trigonal ordered Zr0.5Ti0.5 [P-3m1], (4+4) SL
functional: vdW-DF-C09
density of electronic states g(E) within roughly 0.4 eV on either side of the Fermi level: 1.312 states/eV per atom

ZrW2N3 [R32], on the lattice of TiW2N3
functional: OFR2
density of electronic states g(E) within roughly 0.4 eV on either side of the Fermi level: 0.320 states/eV per atom

MgTiPd2 [Immm]
functional: HSE
density of electronic states g(E) within roughly 0.4 eV on either side of the Fermi level: 0.611 states/eV per atom

CdGeAs2 [C2]
functional: r²SCAN
density of electronic states g(E) within roughly 0.4 eV on either side of the Fermi level: 0.171 states/eV per atom
highest Gamma-point phonon wavenumber of the calculated cell: 271.6 1/cm